Computed values

Calculations on neutral Mo_i in trigonal TaMo3S7Te (P3m1) (36-atom cell, from the pure elements) with r²SCAN+rVV10 yield an E_f of 2.54 eV.
Calculations on neutral Vac_O (4-fold site) in rhombohedral potassium metaborate (R-3c) (48-atom cell, from the pure elements) with r²SCAN+D4 yield an E_f of 5.80 eV.
With HSE06, we obtain for a neutral Ru vacancy in ScRuRh2B (P4/mmm) (30-atom cell, from the pure elements) (remark: doubtful: it includes the strain energy of another functional's geometry) an E_f of 1.21 eV.
With r²SCAN+D3(BJ), we obtain for neutral Sr_i in trigonal SrCuTeO6 (P312) (27-atom cell, from the pure elements) an E_f of -6.85 eV.
With PBEsol, we obtain for neutral Vac_Mg (7-fold site) in trigonal CaMg2AsSb (P3m1) (45-atom cell, from the pure elements) an E_f of 2.45 eV.
With vdW-DF3-opt1, we obtain for neutral Vac_Mg in tetragonal MgHfRh4Zn2 (P4/mmm) (32-atom cell, from the pure elements) an E_f of 3.20 eV.
With MS1, we obtain for neutral Vac_N (site 1 of 3) in monoclinic Hf3Zr3CN3 (Cm) (30-atom cell, from the pure elements) (remark: doubtful: it includes the strain energy of another functional's geometry) an E_f of 3.43 eV.
Calculations on neutral Vac_Al in Ti3AlN2 MAX phase (48-atom cell, from the pure elements) with r²SCAN+rVV10 yield an E_f of 3.60 eV.
With HSE06, we obtain for neutral Ga_In (site 2 of 5) in triclinic In5Ga3As4Sb4 (P1) (32-atom cell, from the pure elements) (remark: doubtful: it includes the strain energy of another functional's geometry) an E_f of -0.16 eV.
Calculations on neutral Vac_Te (site 6 of 9) in triclinic Sc2Bi3SbTe9 (P1) (30-atom cell, from the pure elements) with optB86b-vdW (remark: doubtful: it includes the strain energy of another functional's geometry) yield an E_f of 1.92 eV.
With PBEsol, we obtain for neutral Al_Pt (next to 1 Al, 2 Ge, 4 Pt and 4 Sc) in orthorhombic Sc2Pt4AlGe (Amm2) (24-atom cell, from the pure elements) an E_f of 1.01 eV.
Calculations on neutral Vac_Zr in tetragonal ZrNb2Al (P4/mmm) (32-atom cell, from the pure elements) with PET-OMat-S (machine-learned potential) yield an E_f of 2.96 eV.